Calculated properties

crystal, symmetry, system, theory, remark, result
ZrSi2, Cmcm, "dissolved Mg, rich limits set by the pure elements or spontaneous vacancies, ignoring other compounds", PBEsol on r2SCAN geometries, the same calculation in r2SCAN missed its lab check, "activation energy for Si-vacancy-mediated diffusion at equilibrium under Zr-rich conditions, referenced to the most stable site 1.24 eV; activation energy for Si-vacancy-mediated diffusion at equilibrium under Si-rich conditions, referenced to the most stable site 2.51 eV"
cubic Y2O3, Ia-3, "Al on Y's site next to Hf on Y's site, charge 0, spin 1/2, on the Y site with 6 O at a mean 2.28 Å and the Y site with 6 O at a mean 2.28 Å, about C1 symmetry, nucleus: Y with 6 O at 2.24 to 2.38 Å, 3.79 Å from the atom with the most spin", PBEsol on HSE06 geometries, "hardly checked against measurements for such a metal; the orbital term is left out, and may be large; the isotropic part lacks core polarization", isotropic part of the ⁸⁹Y hyperfine tensor -18.2 MHz; A_dip(⁸⁹Y) (A∥ = A_iso + 2A_dip) -2.04 MHz
α-cristobalite SiO2(101) slab bearing 4.9 single silanols (≡Si-OH) per square nanometer of surface, -, "gain peak (mostly the O-H stretch of hydrogen-bonded OH bonded to Si) in the infrared difference spectrum (after less before, reacting groups only, field normal to the surface, 20 cm-1 line width) of the step B-O-H* + Hf(NMe2)4 → B-O-Hf(NMe2)3* + HNMe2 (earlier: BCl3 binds at O-H and loses Cl as HCl, then H2O replaces the grafted group's Cl with OH, releasing HCl (twice)), 1.6 nm² cell", r2SCAN+rVV10, such values missed their lab check in r2SCAN+rVV10; the product may have lower forms, harmonic normal-mode frequency 3378 1/cm
gaseous SiF2(OtBu), -, name: (tert-butoxo)difluorosilicon, G0W0@ωB97X-D3(BJ)//ωB97X-D3(BJ), not checked against measurements, "binding energy of the occupied level numbered 25 from the HOMO, degenerate sets counted once 31.6 eV; binding energy of the occupied level numbered 26 from the HOMO, degenerate sets counted once 37.1 eV; binding energy of the occupied level numbered 27 from the HOMO, degenerate sets counted once 37.6 eV"